{"formula": "V (110) deposited on B-type pentoxide-type Ta₂O₅ (111)", "xc": "r2SCAN+rVV10 with HSE06 band edges", "Schottky barrier height for electrons [eV]": 0.493}
{"formula": "cubic GaAs (100)/tetragonal BaTe₃ (001) interface", "xc": "r2SCAN+rVV10", "interface separation energy [J/m^2]": 1.57, "minimum distance across the interface d_min [angstrom]": 2.58, "interface dipole potential step ΔV [eV]": 0.358}
{"formula": "orthorhombic Zn₂SnO₄ (010) [spinel (110)] with a tetragonal Ba₂Nb₅O₉ (001) overlayer", "xc": "r2SCAN+rVV10 with HSE06 band edges", "remark": "this method failed a lab check: a barrier's change between two metals on one substrate", "Schottky barrier height for electrons [eV]": 0.119, "Schottky barrier height for holes [eV]": 2.70}
{"formula": "zircon-type HfSiO₄ (101)/cubic C (100) interface", "xc": "r2SCAN+rVV10", "minimum distance across the interface d_min [angstrom]": 1.43, "interface dipole potential step ΔV [eV]": -2.34}
{"formula": "ZrWSi", "sg": "P4/nmm", "xc": "r2SCAN", "V/N [Å3/atom]": 17.2}
{"formula": "BeGeAs₂", "sg": "I-42d, #122", "xc": "r2SCAN", "bulk modulus B0 [GPa]": 77}
{"formula": "Si (111)–Zr interface", "xc": "r2SCAN", "interfacial energy per unit area (γ_int) [J/m^2]": -1.34}
{"formula": "cubic ZnGa₂O₄ (100) with a tetragonal Ta₂B (001) overlayer", "xc": "r2SCAN+rVV10 with HSE06 band edges", "remark": "this method failed a lab check: a barrier's change between two metals on one substrate", "Schottky barrier height for electrons [eV]": 0.493, "Schottky barrier height for holes [eV]": 3.93}
{"formula": "cubic LiBr (100)/tetragonal CuAlS₂ (110) heterointerface", "xc": "r2SCAN+rVV10 with HSE06 band edges", "valence band step from CuAlS₂ to LiBr [eV]": -1.96, "conduction band step from CuAlS₂ to LiBr [eV]": 1.04}
{"formula": "Al₀.₆₂₅Ga₀.₃₇₅N/In₀.₁₂₅Ga₀.₈₇₅N interface grown on GaN(0001)", "xc": "HSE06 + SOC", "conduction band step from Al₀.₆₂₅Ga₀.₃₇₅N to In₀.₁₂₅Ga₀.₈₇₅N [eV]": -1.06, "computed energy gap of Al₀.₆₂₅Ga₀.₃₇₅N [eV]": 4.31, "computed energy gap of In₀.₁₂₅Ga₀.₈₇₅N [eV]": 2.75}
{"formula": "Cu₂Mg₁₁S₁₂", "sg": "R-3m, #166", "xc": "r2SCAN", "modulus of rigidity (G) [GPa]": 55, "tensile modulus [GPa]": 134}
{"formula": "P42/mnm CrO2(110) on P42/mnm TiO2(110), fit 2", "xc": "r2SCAN+rVV10", "minimum distance across the interface d_min [angstrom]": 1.91, "interface dipole potential step ΔV [eV]": -0.726}
{"formula": "CoNi", "sg": "Pmma", "case": "(011) surface", "xc": "r2SCAN", "work function [eV]": 4.77}
{"formula": "tetragonal BiOCl (001)/orthorhombic Sb₂Se₃ (100) heterointerface", "xc": "r2SCAN+rVV10 with HSE06 band edges", "valence band step from Sb₂Se₃ to BiOCl [eV]": -2.67, "conduction band step from Sb₂Se₃ to BiOCl [eV]": -0.649}
{"formula": "P6/mmm LaZn5(0001) on I4/mmm WSi2(110)", "xc": "r2SCAN+rVV10", "interface separation energy [J/m^2]": 3.05, "minimum distance across the interface d_min [angstrom]": 2.53, "contact potential difference V_CPD [eV]": 0.510}
{"formula": "tetragonal SrWO₄ (001)/tetragonal SrMoO₄ (001) interface", "xc": "r2SCAN+rVV10", "interface separation energy [J/m^2]": 1.37, "minimum distance across the interface d_min [angstrom]": 2.56, "interface dipole potential step ΔV [eV]": 0.0192}
{"formula": "ScZrTiOs3", "sg": "I4/mmm", "xc": "r2SCAN", "formation enthalpy [eV atom⁻¹]": -0.62}
{"formula": "P63/mmc Ru(0001) on P42/mnm GeO2(100)", "xc": "r2SCAN+rVV10", "remark": "this method failed a lab check: work of separation", "interface separation energy [J/m^2]": 1.54}
{"formula": "P63/mmc Zr(10-11) on R-3m B6P(10-11)", "xc": "r2SCAN+rVV10 with HSE06 band edges", "remark": "this method failed a lab check: a barrier's change between two metals on one substrate", "Schottky barrier height for electrons [eV]": 0.730, "Schottky barrier height for holes [eV]": 2.47}
{"formula": "monoclinic Al₂O₃ (100) with a face-centered cubic Au (100) overlayer", "xc": "r2SCAN+rVV10 with HSE06 band edges", "remark": "this method failed a lab check: a barrier's change between two metals on one substrate", "Schottky barrier height for electrons [eV]": 2.87, "Schottky barrier height for holes [eV]": 3.77, "expt.": "Au on Al2O3 (amorphous): Schottky barrier for electrons = 4.1 eV (ALD film on (100) Si, not crystallized, internal photoemission)"}
{"formula": "cubic LaN (100)/eulytine-type Bi₄Ge₃O₁₂ (100) heterointerface", "xc": "r2SCAN+rVV10 with HSE06 band edges", "valence band step from Bi₄Ge₃O₁₂ to LaN [eV]": 3.05, "conduction band step from Bi₄Ge₃O₁₂ to LaN [eV]": -0.894}
{"formula": "rutile-type IrO₂ (100)/tetragonal Ir₃Si (001) interface, fit 2", "xc": "r2SCAN+rVV10", "interface separation energy [J/m^2]": 3.52, "minimum distance across the interface d_min [angstrom]": 1.67, "contact potential difference V_CPD [eV]": 1.28}
{"formula": "cubic LaS (100)/Cu3Au-type NbIr₃ (110) interface, fit 2", "xc": "r2SCAN+rVV10", "interface separation energy [J/m^2]": 2.80, "minimum distance across the interface d_min [angstrom]": 2.47, "contact potential difference V_CPD [eV]": -2.61}
{"formula": "LiCuMg₃S₄", "sg": "R3m, #160", "xc": "DD-r2SCANH with spin-orbit coupling", "DD-r2SCANH minimum direct gap minus fundamental gap [eV]": 0.30}